Simulation summary

With PBE, we obtain for ordered CdS₀.₂₅Se₀.₅Te₀.₂₅ (space group P3m1) (+1% biaxial strain in the (0001) plane) an energy relative to the unstrained cell of 1.224 meV/atom and a mean in-plane stress, positive in tension of 0.730 GPa.
With GFN1-xTB (tight binding), we obtain for In5PAs4 (space group I-4) (-3% uniaxial strain along [100], other dimensions held) an energy relative to the unstrained cell of 5.745 meV/atom and a uniaxial stress, positive in tension of -2.259 GPa.